Simulation summary

Task: estimate the transition-state theory on ωB97M-V//r²SCAN+rVV10 result for the reaction SiH2Cl* → SiH* + HCl(g) (elimination from an adsorbed fragment; the group's Cl leaves with one of its own H atoms) at two bonded surface atoms (Si-SiH2Cl and Si-H) on Si(110) surface with its remaining dangling bonds terminated by H (lateral cell area of 1.25 nm²) (remark: not checked against measurements; the products lie above the transition state).
Answer: lg(k/s⁻¹) at 400 °C -9.1, lg(k/s⁻¹) at 600 °C -3.9, lg(k/s⁻¹) at 800 °C -0.7 and lg(k/s⁻¹) at 1000 °C 1.6